Formula, Symmetry, System, Theory, Remark, Surface energy [J/m²]
Ag3Cu2, P4/mmm, "(101) surface, 11.1 Å film", r²SCAN+SOC, doubtful: it includes the strain energy of another functional's geometry, 1.28